At the DFT-PBEsol level, a Fe<sub>i</sub> center in BN in F-43m (defect charge -1, spin magnetic moment 1 μ<sub>B</sub>) (remark: from a small supercell, whose images affect the defect strongly) shows a distance from Fe to N (the nearest N) of 1.71 Å, a distance from Fe to B (the 2 nearest B) of 1.83 Å, a distance from Fe to N (the 2nd to 3rd nearest N) of 1.83 Å, a distance from Fe to B (the 3rd nearest B) of 1.85 Å, a distance from Fe to N (the 4th nearest N) of 1.92 Å and a distance from Fe to B (the 4th nearest B) of 2.05 Å.